Computed values

crystal & symmetry & method & result & expt. \\
\hline
cubic Ni3Si & Pm-3m & revPBE & heat of formation -0.44 eV/atom & formation enthalpy = -149 kJ/mol (298 K) \\
inverse spinel Fe2TiO4 & Imma & optB86b-vdW & m_spin(Fe) 3.15 Bohr magnetons & Fe2TiO4 (phase not stated): ordered moment = 4.2 μB (for Fe, 4.2 K) \\